Computed values

When alpha-cristobalite SiO2 (#92) is calculated with HSE06@PBE, the calculated band gap is 7.4 eV. As measured, SiO2 (phase not stated) has a band gap of 9.0 eV (indirect).